First-principles data

Calculations on a cobalt-for-zirconium substitution (Co_Zr) in tetragonal ZrO2 with DFT-r2SCAN (remark: this charge state isn't settled) yield a nearest-neighbor Co-O distance (charge state +3) of 1.74 Å, an off-centre displacement of the Co atom at charge +3 of 0.66 Å, a nearest-neighbor Co-O distance (charge state -4) of 1.91 Å, an off-centre displacement of the Co atom at charge -4 of 1.28 Å, a nearest-neighbor Co-O distance (charge state -5) of 1.85 Å and an off-centre displacement of the Co atom at charge -5 of 1.49 Å.
With DD-RSH-CAM, we obtain for cobalt in an interstitial position (Co_i) in C-type Sc2O3 a nearest-neighbor Co-O distance (charge state +5) of 1.86 Å, a nearest-neighbor Co-O distance (charge state +3) of 1.91 Å, a nearest-neighbor Co-O distance (charge state +2) of 2.08 Å, a nearest-neighbor Co-O distance (charge state +1) of 2.15 Å, a nearest-neighbor Co-O distance (charge state 0) of 2.10 Å and a nearest-neighbor Co-O distance (charge state -1) of 1.92 Å.
Calculations on cobalt in an interstitial position (Co_i) in ZrHfO4 (P21) (ordered alloy) with DFT-r2SCAN yield a nearest-neighbor Co-O distance (charge state +3) of 1.85 Å, a nearest-neighbor Co-O distance (charge state +1) of 1.92 Å, a nearest-neighbor Co-O distance (charge state 0) of 1.92 Å, a nearest-neighbor Co-O distance (charge state -1) of 1.85 Å and a nearest-neighbor Co-O distance (charge state -3) of 1.98 Å.